Calculated properties

Task: estimate the r²SCAN result for the (111) surface of HoAl3 (Pm-3m).
Answer: surface energy per unit area 1.35 J/m2

Task: estimate the r²SCAN result for NbW₂Mo (Immm, #71).
Answer: B_0 271 GPa

Task: estimate the r²SCAN result for BaMg₃Ga (I4mm, #107).
Answer: ρ 3.24 g cm⁻³, formation energy with respect to competing phases 53 meV atom⁻¹, E_coh 2.19 eV per atom and D(E_F) 0.54 per eV per atom

Q: What does r²SCAN give for Y₂Ti₃O₉ (Pnma, #62)?
A: The net magnetization is 0.00 μ_B/atom.

Q: What does HSEsol give for BaZn₂O₃ (Immm, #71)?
A: The average volume per atom is 12.9 Å³ per atom.

Task: estimate the r²SCAN result for TiTa₆W₅ (P2/m, #10).
Answer: ρ 16.80 g cm⁻³, formation energy with respect to competing phases 33 meV atom⁻¹, E_coh 7.75 eV per atom and D(E_F) 0.87 per eV per atom

Q: What does r²SCAN give for the (001) surface plane of Sc₄Ni₃Ir (Pmmm, #47) (spin-unpolarized)?
A: The surface energy per unit area is 1.47 J/m2.

Q: What does r²SCAN give for the (101) surface of YCu9Sn2 (P4/mbm)?
A: The surface energy per unit area is 1.38 J/m2.